Crystal & Symmetry & System & Theory & Remark & Average electron effective mass [m₀] \\
\hline
GdScO₃ & P2₁/m & - & r²SCAN & - & 0.74 \\
ordered Cs₁.₅K₁.₅H₂F & C2 & - & r²SCAN & doubtful & 0.81 \\
BeZnSnGeP₄ & I4̄ & - & PBEsol & doubtful & 0.25 \\
Bi4S3O3 & Cc & - & PBEsol & - & 1.14 \\
TiCl₂ & R3m & 2D sheet, 3 layers thick & HSE06+D3(BJ) & - & 1.24 \\
ordered MoTe₁.₂₅S₀.₇₅ & Cm & - & r²SCAN+rVV10 & doubtful & 0.74 \\
NaSr₄Ta₃O₁₂ & Im3̄m & - & PBEsol & - & 0.72 \\
ordered Rb₀.₅Li₀.₅Br & P4/nmm & - & r²SCAN & - & 0.38 \\